Computed values

HSE12s gives CrMn2AlB4 (space group Pmmm, no. 47) a Θ_D (elastic) of 1007 K.
GGA-PBEsol predicts that Ta2Nb3Pd (space group Cmmm) has a Θ_D (elastic) of 305.1 K.
GGA-PBEsol gives MgTaOs2 (space group P4/mmm, no. 123) a Θ_D (elastic) of 346.6 K.
PET-MAD-S 1.6 (machine-learned potential) predicts that B3AlP3As (space group Pmm2, no. 25) has a Θ_D (elastic) of 731.2 K.